First-principles data

With optB88-vdW//r²SCAN+rVV10, we obtain for HfCl4 adsorbed on a full inhibitor layer of benzoic acid (bound by PhCOOH + NH2* → C7H5O2* + NH3; 4.3 per nm²), less one molecule per cell, on amorphous Si3N4 with 4.3 NH2 and 4.3 NH per nm² (1.16 nm² cell) (remark: not checked against measurements; one patch of a glass that a learned potential made; the slab has a lower form) a molecular adsorption energy (negative if bound) of -0.76 eV.

Calculations on MoOF4 adsorbed on amorphous SiO2 with 4.1×10¹⁴ OH/cm² (lateral cell area: 1.45 nm²) with rev-vdW-DF2//r²SCAN+rVV10 (remark: not checked against measurements; one patch of a glass that a learned potential made; the slab has a lower form) yield a molecular adsorption energy (negative if bound) of -0.86 eV.

With rev-vdW-DF2//r²SCAN+rVV10, we obtain for butyl(dimethylamino)dimethylsilane adsorbed on bare copper(111) (lateral cell area: 1.48 nm²) (remark: this method missed its lab check on desorption) a molecular adsorption energy (negative if bound) of -0.95 eV.

With ωB97M-V//r²SCAN+rVV10, we obtain for tetrakis(dimethylamido)hafnium adsorbed on a full inhibitor layer of methanesulfonic acid (bound by MeSO3H + OH* → CH3SO3* + H2O; 4.2 per nm²), less one molecule per cell, on amorphous HfO2 with 6.7×10¹⁴ OH/cm² (lateral cell area: 1.19 nm²) (remark: not checked against measurements; one patch of a glass that a learned potential made; the reference layer relaxed to a lower form) a molecular adsorption energy (negative if bound) of -1.01 eV.

Calculations on tetrakis(dimethylamido)molybdenum adsorbed on a full inhibitor layer of aniline (bound by aniline → C6H6N* + ½ H2; 4.5 per nm²) on bare TiN(100) slab (lateral cell area: 1.78 nm²) with optB88-vdW//r²SCAN+rVV10 (remark: not checked against measurements; its electronic state is in doubt) yield a molecular adsorption energy (negative if bound) of -0.87 eV.

Calculations on Mo(C6H6)2 adsorbed on a full inhibitor layer of (dimethylamino)trimethylsilane (bound by SiMe3(NMe2) + H* → SiC3H9* + C2H7N; 2.7 per nm²) on amorphous Al2O3 with 7.2×10¹⁴ OH/cm² (lateral cell area: 1.11 nm²) with HSE06-D3(BJ)//r²SCAN+rVV10 (remark: not checked against measurements; a structure isn't fully relaxed; one patch of a glass that a learned potential made; the slab has a lower form) yield a molecular adsorption energy (negative if bound) of -0.68 eV.

Calculations on tricarbonyl(trimethylenemethane)ruthenium adsorbed on a full inhibitor layer of (dimethylamino)trimethylsilane (bound by SiMe3(NMe2) + H* → SiC3H9* + C2H7N; 2.8 per nm²), less one molecule per cell, on Cu2O(100) with 5.6×10¹⁴ cm⁻² bridging OH (copper native oxide model) (lateral cell area: 1.43 nm²) with r²SCAN+rVV10 (remark: not checked against measurements) yield a molecular adsorption energy (negative if bound) of -0.77 eV.

With r²SCAN+rVV10, we obtain for (cyclopentadienyl)tris(dimethylamido)hafnium adsorbed on a full inhibitor layer of pyridine (bound by pyridine → pyridine*; 2.5 per nm²) on bare ruthenium(0001) (lateral cell area: 1.57 nm²) (remark: not checked against measurements) a molecular adsorption energy (negative if bound) of -1.00 eV.

With r²SCAN+rVV10, we obtain for tetrakis(ethylmethylamido)hafnium adsorbed on bare tungsten(110) (lateral cell area: 1.13 nm²) (remark: crowded by its periodic images) a molecular adsorption energy (negative if bound) of -3.84 eV.

With rev-vdW-DF2//r²SCAN+rVV10, we obtain for bis(ethylcyclopentadienyl)ruthenium adsorbed on a full inhibitor layer of butanethiol (bound by BuSH + OH* → C4H9S* + H2O; 3.0 per nm²), less one molecule per cell, on hydroxylated monoclinic ZrO2 (-111) surface with a bridging OH density of 4.5 nm⁻² (lateral cell area: 1.33 nm²) (remark: not checked against measurements; includes a rearrangement of the surface) a molecular adsorption energy (negative if bound) of -0.96 eV.

With rev-vdW-DF2//r²SCAN+rVV10, we obtain for bis(tert-butylimido)bis(dimethylamido)molybdenum adsorbed on a full inhibitor layer of pyridine (bound by pyridine → C5H4N* + ½ H2; 4.6 per nm²) on bare Mo(110) (1.54 nm² cell) (remark: not checked against measurements) a molecular adsorption energy (negative if bound) of -0.65 eV.

Calculations on MoO2Cl2 adsorbed on a full inhibitor layer of bis(dimethylamino)dimethylsilane (bound by SiMe2(NMe2)2 → SiC6H17N2* + ½ H2; 1.2 per nm²), less one molecule per cell, on bare Pt(111) (1.67 nm² cell) with optB88-vdW//r²SCAN+rVV10 (remark: not checked against measurements) yield a molecular adsorption energy (negative if bound) of -1.10 eV.